crystal & space group & system & method & calculated energy gap [eV] \\
\hline
CdIn2SiO6 & #146 & uniaxial [0001] strain of +4.5% & r²SCAN0 & 3.92 \\